First-principles data

Compound	Symmetry	Theory	D_calc [g cm⁻³]	Cohesive energy (E_coh) [eV per atom]
SrCa(TeO3)2	P21/c	DFT (r2SCAN)	4.91	4.64